DFT results

IrK3Rh2Se6 (space group C2/m) was studied in r²SCAN + SOC, where its electronic band gap at the r2SCAN+SOC level equals 1.01 eV.

Within r²SCAN+rVV10, BaSb2Zr (space group R-3m) is found to have an ε1 at 633 nm of 3.5 and a dielectric loss factor ε″ at 633 nm wavelength of 8.5.